Calculated properties

With rev-vdW-DF2, we obtain for CHCHCHCCHCHC adsorbed on Rh(211) a shortest bond from adsorbate C to surface Rh of 1.99 Å, a shortest bond from adsorbate H to surface Rh of 1.85 Å, a longest C-C bond length within the adsorbate of 1.47 Å and a C-H bond length within the adsorbate of 1.18 Å. With rev-vdW-DF2, we obtain for CH2CNCH2 on the mixed aluminum/rhodium-terminated RhAl (110) surface a shortest bond from adsorbate C to surface Rh of 2.21 Å, a shortest bond from adsorbate C to surface Al of 1.97 Å, a shortest bond from adsorbate N to surface Al of 1.93 Å, a shortest bond from adsorbate N to surface Rh of 2.25 Å, a C-H bond length within the adsorbate of 1.09 Å and a C-C bond length within the adsorbate of 1.40 Å.